{"formula": "6H-SiC", "sg": "P63mc", "case": "+2% biaxial strain in the (0001) plane", "xc": "GFN1-xTB (tight binding)", "hole effective mass (harmonic mean over directions) [mₑ]": 0.739, "E(ε) − E(0) [meV atom⁻¹]": 13.35, "average in-plane normal stress (+ tensile, − compressive) [GPa]": 9.167, "measured": "unstrained SiC (6H, P63mc): hole mass 1 m_e"}
{"formula": "In3PSb2", "sg": "I4/mmm", "xc": "r²SCAN", "cell volume per atom [Å3/atom]": 25.9}
{"formula": "potassium manganese hydride (KMnH3)", "sg": "Pm-3m, No. 221", "xc": "PBEsol", "cell volume per atom [Å3/atom]": 11.7}
{"formula": "lutetium gold germanide (LuAuGe)", "sg": "P6_3mc, No. 186", "xc": "LDA", "E_f [eV per atom]": -0.84}
{"formula": "ordered W0.5Mo0.5O3", "sg": "P4mm, No. 99", "case": "biaxial ε_∥ = -1%, (001) plane", "xc": "PBEsol", "cell volume per atom [Å3/atom]": 13.8}
{"formula": "strontium nitride chloride", "sg": "R-3m, No. 166", "case": "biaxial ε_∥ = -2%, (0001) plane", "xc": "PBEsol", "lattice strain perpendicular to the (0001) planes [%]": 1.287}
{"formula": "hafnium niobium vanadium nitride (Hf2NbVN4)", "sg": "C2/m, No. 12", "case": "+0.8% uniaxial strain parallel to [010]", "xc": "PBEsol", "cell volume per atom [Å3/atom]": 10.5}
{"formula": "Ni2Al5", "sg": "I4/mmm", "case": "+2.4% uniaxial strain along [110], other dimensions held", "xc": "LDA", "N(E) within ~0.2 eV of E_F [states/eV per atom]": 0.312, "uniaxial stress (tension positive) [GPa]": 4.683}
{"formula": "Pt5NiGe3Si", "sg": "Amm2, No. 38", "xc": "MACE-MPA-0 (machine-learned potential)", "remark": "without LO-TO splitting", "top zone-centre optical mode [1/cm]": 350}
{"formula": "sodium manganese iron oxide (Na4MnFe3O8)", "sg": "P2/m, No. 10", "xc": "PBE+U", "cell volume per atom [Å3/atom]": 11.0}
{"formula": "ordered Ge0.75Si0.25", "sg": "P3m1, No. 156", "xc": "PBE", "remark": "doubtful: it includes the strain energy of another functional's geometry", "E_f [eV per atom]": 0.05}
{"formula": "Li2Cr3TeO8", "sg": "R-3m, No. 166", "case": "biaxial ε_∥ = +2.25%, (10-10) plane", "xc": "PBEsol", "cell volume per atom [Å3/atom]": 11.1}
{"formula": "beta-silicon nitride", "case": "+2.25% shear deformation between [11-20] and [1-100]", "xc": "HSE06@PBE", "computed direct gap E_g,dir [eV]": 5.956, "measured": "unstrained Si3N4 (c (cubic), Fd-3m): band gap 4.8 eV"}
{"formula": "PbTiCSn", "sg": "P3m1, No. 156", "case": "under 8 GPa", "xc": "rev-vdW-DF2", "computed energy gap [eV]": 0.00}
{"formula": "In2GeSiO7", "sg": "Cm, No. 8", "xc": "mBJ", "average electron effective mass [mₑ]": 0.40}
{"formula": "half-Heusler HoNiSb", "xc": "r²SCAN", "E_f [eV per atom]": -0.88}